Simulation summary

RuSc3C4 [#12], r²SCAN geometry, b < c < a setting / r2SCAN with spin–orbit coupling / product ρλ of resistivity and mean free path (constant mean free path, from the conductivity's mean over directions): 29.2 ×10⁻¹⁶ Ω m²
gas-phase dissociative electron attachment e⁻ + PdH(acac) → Pd(acac) + H⁻, acac: acetylacetonato / ωB97M-V//ωB97X-D3(BJ) (remark: not checked against measurements) / thermochemical threshold energy at 0 K: 1.40 eV
Si [#227], Bi substituting for Si at the Lomer dislocation, Burgers vector 1/2⟨110⟩, line along ⟨110⟩, glide plane (001), core structure: 5/7 ring, one defect per 15.4 Å of line / DFT-r2SCAN (remark: this method missed its lab check; the crystal between the cell's cores is strongly sheared) / binding energy to the dislocation (positive if they attract, Fermi level 0.21 eV above the valence band): 0.98 eV / binding energy to the dislocation (positive if they attract, Fermi level 0.54 eV above the valence band): 1.16 eV
Ce-alloyed polar Pca2₁ Hf0.5Zr0.5O2 with Ce on 12.5% of cation sites, stress-free, Hf14Zr14Ce4O64 SQS supercell, one configuration / DFT (LDA) / lattice constant a: 5.230 Å / lattice constant b: 5.050 Å / lattice constant c: 5.076 Å
surface decomposition of SiH3I* to SiH3* + I* on the Si termination of TiSi2(111) in the C54 phase / optB88-vdW//rev-vdW-DF2 (remark: the same calculation in rev-vdW-DF2 missed its lab check; a pose with a barely broken bond is lower; it probably has a faster way to split) / activation barrier from the adsorbed reactant: 0.33 eV
electron-impact ion-pair formation from gas-phase ScCl2(SH) yielding ScCl2⁺ and SH⁻ / B2GP-PLYP-D3(BJ)//ωB97X-D3(BJ) (remark: not checked against measurements) / thermochemical threshold energy at 0 K: 8.94 eV
M-phase (P21/c) Hf0.5Zr0.5O2 (-101) film with 8 layers of metal ions and vacuum on both sides, ordering: alternating Hf/Zr planes, surface substitution: O → NH, 1 per face per cell, cell area: 35 Å² / HSE06 on r2SCAN+rVV10 geometries (remark: not checked against measurements; sensitive to the arrangement of H) / magnitude of the difference between its faces' vacuum levels: 0.01 eV / change in ionisation energy from the bare film (from the bulk band edge, mean of both faces): -0.34 eV
CHNH* → HCN* + H* on Mo(110) / harmonic transition-state theory on r2SCAN+rVV10//rev-vdW-DF2 (remark: the same calculation in rev-vdW-DF2 missed its lab check on barriers) / log10 of the forward rate constant in s⁻¹ (200 °C): 3.0 / log10 of the forward rate constant in s⁻¹ (300 °C): 4.9 / log10 of the forward rate constant in s⁻¹ (400 °C): 6.1 / log10 of the backward rate constant in s⁻¹ (300 °C, per site at unit coverages): -2.6
amorphous In-Ga oxide (In:Ga = 1:1), O atom (bonded to 3 In and 1 Ga; 3.19 Å from the defect) at interstitial H (charge -1; as a hydroxyl; nearest metals Ga at 2.4 Å, In at 2.6 Å, In at 2.7 Å, Ga at 2.8 Å and Ga at 2.9 Å) / DFT-r2SCAN (remark: not checked against measurements; a learned potential made the glass; the structure isn't a minimum in HSE06; metals trap two of the electrons, and in HSE06 such forms are almost never as stable as charge +1; includes a lasting rearrangement of the glass; without the cell's charged background, about 0.2 eV higher per unit of positive charge; with the core hole its sign may differ) / initial-state O 1s binding-energy shift (relative to its element's mean in the defect-free film): 0.19 eV / initial-state O 1s binding-energy shift (relative to the same atom without the defect): 0.06 eV
CH3C(C)CHC(C)CH2* → CH3C(C)CHC(C)CH* + H* on Ru(0001) / RPBE//rev-vdW-DF2 (remark: not checked against measurements) / reaction energy (each species adsorbed separately): 0.30 eV
a-InGaZnO4 (low density, 5.53 g/cc), O atom (bonded to 1 In, 1 Ga and 1 Zn; 2.44 Å from the defect) at interstitial H (charge -1; as a hydroxyl; nearest metals In at 2.5 Å, In at 2.7 Å, Zn at 2.7 Å, In at 2.7 Å and In at 2.9 Å) / HSE06 on r2SCAN geometries (remark: such values missed their lab check; a learned potential made the glass; metals trap two of the electrons, and in HSE06 such forms are almost never as stable as charge +1; includes a lasting rearrangement of the glass) / quadrupole coupling C_Q of ¹⁷O: -5.38 MHz
interstitial H in amorphous Ga-Zn oxide (Ga:Zn = 1:2), mean over sites / DFT-r2SCAN (remark: a learned potential made the glass; not checked against measurements; the RPA puts such levels lower in energy; some of its traps are shallow in r2SCAN, and may ionise in a larger cell) / transition level below conduction band (+1/-1): -0.57 eV / transition level below conduction band (+1/-1, after any downhill hop at each charge): -0.56 eV